Simulation summary

Calculations on the recoil ejection of N from the surface of clean Mo(110) + 7.2 N/nm² (kick along the outward normal to the N atom, which has 3 N-Mo bonds to the surface and is outermost, 0.84 nm² cell at 0 K, one trajectory after a recoil of 6.784 eV) with r2SCAN molecular dynamics yield a PE gain (t = 5.86 fs) of 2.03 eV, a PE gain (t = 13.96 fs) of 4.86 eV, a PE gain (t = 27.21 fs) of 5.85 eV, a PE gain (t = 44.06 fs) of 6.18 eV and a PE gain (t = 69.32 fs) of 6.30 eV.

Calculations on an H atom (neighbours In at 1.84 Å (which has 4 O), Zn at 1.85 Å (4 O); nearest O at 2.60 and 2.61 Å) at an O vacancy holding one H (charge 0; as H on metal; the missing O was bonded to 2 In and 1 Zn; nearest metals In at 2.1 Å, Zn at 2.5 Å, In at 2.5 Å, Zn at 2.6 Å and Zn at 3.7 Å) in InGaZnO4 in a low-density amorphous state at 4.75 g/cm³ with HSE06 on r2SCAN geometries (remark: not checked against measurements; a learned potential made the glass; this form is never the stable one in HSE06) yield an A_iso(¹H) of 34.9 MHz, a ¹H hyperfine interaction along the principal axis of weakest coupling of 30.5 MHz, a second-strongest principal hyperfine coupling to the hydrogen-1 nucleus of 31.1 MHz and a strongest principal hyperfine coupling to the hydrogen-1 nucleus of 43.1 MHz.

With rev-vdW-DF2, we obtain for a bilayer of α-In2Se3-type In2Te3 (fourfold side up) on α-In2Se3-type In2Te3 (fourfold side down) midway between AbBcA BcAaB and AbBcA CaBbC stacking (sites lettered from the bottom, anions in capitals) (remark: not checked against measurements; a layer's own planes slip at some shifts, so it may keep its form only by symmetry; sensitive to the choice of valence shells) a spacing of the atomic planes bounding the van der Waals gap of 2.921 Å.

With DD-r2SCAN, we obtain for La on Zr's site next to N on O's site in ZrSiO4 (space group I41/amd) (in its lowest form at each charge) (remark: the spin is unsure; the supercell may bias an open shell's anisotropy; not checked against measurements) a P_min (q = 0), lowest principal value of the elastic dipole tensor P_ij (P > 0 for expansion) of 26.3 eV, a P_2 (q = 0), elastic dipole tensor eigenvalue with P_1 ≤ P_2 ≤ P_3 (positive for expansion) of 28.8 eV and a largest principal value of the elastic dipole tensor in charge state 0 (positive for lattice expansion) of 33.7 eV.

Calculations on HCHO adsorbed on Ir(111) precovered with 1.9 (EtCp) per nm² (1.61 nm² cell) with rev-vdW-DF2 yield a q_ads (Bader) of -0.56 e, a change in work function due to adsorption of 0.00 eV and a wavenumber of the stiffest harmonic adsorbate mode of 2972 1/cm.

With PBEsol, we obtain for Ta diffusion along the Σ13 (31-40)[0001] symmetric tilt grain boundary in hcp Ru (remark: the same calculation in r2SCAN missed its lab check) a [0001] diffusion activation energy, migration plus any defect formation of 3.50 eV and a [5-720] diffusion activation energy, migration plus any defect formation of 3.82 eV.

Calculations on gallium-site manganese complexed with a vacancy on the gallium sublattice in wurtzite gallium(III) nitride (charge -2, spin 3/2, about Cs symmetry, nucleus: Ga with 4 N at 1.94 to 1.96 Å, 3.18 Å from the atom with the most spin) with DD-PBE0 on HSE06 geometries (remark: may be spin-contaminated) yield a C_Q(⁶⁹Ga) of 4.99 MHz and a Voronoi spin population of the atom of 0.004 electrons.

Calculations on gaseous Si(tBu)F3 (name: (tert-butyl)trifluorosilane) with binary-encounter-Bethe (BEB) theory on G0W0 levels//ωB97X-D3(BJ) (remark: not checked against measurements) yield a k_iz (Maxwellian, T_e = 2 eV) of 1.3e-16 m³/s, a k_iz (Maxwellian, T_e = 3 eV) of 1.6e-15 m³/s, a k_iz (Maxwellian, T_e = 5 eV) of 1.4e-14 m³/s and a k_iz (Maxwellian, T_e = 10 eV) of 9e-14 m³/s.